## AgFe2SbTe4 (Aem2, no. 39)
PBEsol results
remark: not the ground state
formation energy: 0.22 eV/atom

## Mg5Lu (P4/mmm, no. 123)
r2SCAN results
formation energy: -0.02 eV/atom

## KZnInCl6 (P312, no. 149)
SevenNet-0 (machine-learned potential) results
shear modulus (Hill average): 6.20 GPa
Young's modulus (Hill average): 16.43 GPa
elastic constant C11: 34.63 GPa
elastic constant C12: 17.01 GPa
elastic constant C13: 8.97 GPa
elastic constant C33: 16.18 GPa

## La2YScO6 (P21/c, no. 14), (001)-plane biaxial strain: -0.8%
MACE-MPA-0+D3(BJ) (machine-learned potential) results
volume: 14.1 Å³/atom

## In3Al4P4As3 (R3m, no. 160), pressure: 4.5 GPa
HSE06 results
change in volume: -5.261 %

## BaSr2O3 (Immm, no. 71), ordered, space group Immm
HSE06 results
volume: 18.5 Å³/atom

## TaVZr2Se8 (P-1, no. 2)
HISS results
largest spin moment on one atom: 1.946 μB

## Cu2Al3 (P-3m1, no. 164)
MGGAC results
theoretical band gap: 0.00 eV

## SnGeS3 (P-31m, no. 162), in the SnGeSe3 lattice
r²SCAN+rVV10 results
mean distance to the nearest neighbour: 2.360 Å
mean distance from the S site to its first shell of neighbours: 2.241 Å

## Rb4NaLiB2P4 (Cm)
r2SCAN results
mean distance from the Rb site to its first shell of neighbours: 3.575 Å

## ordered Sn0.1Ge0.1Si0.8 (Imm2, no. 44)
GFN1-xTB (tight binding) results
remark: doubtful: the gap is so narrow that the bands may be inverted
hole mass (harmonic mean over directions): 0.234 m_e

## alpha′-Ag3In (Pm-3m, no. 221), [111] axis strained uniaxially by +2.4%
HSE06 results
density of states within about 0.2 eV of the Fermi level: 0.250 states/eV per atom
mean Fermi velocity: 14.48 10⁵ m/s